Simulation summary

compound; symmetry; system; functional; remark; electron effective mass [m_0]
rhombohedral Sn2Pb5Se2Te5; R3m; -; PBEsol; doubtful: the gap is so narrow that the bands may be inverted; 0.11
Pb2SnO4; I4/mmm; at 3 GPa; vdW-DF-cx; -; 0.31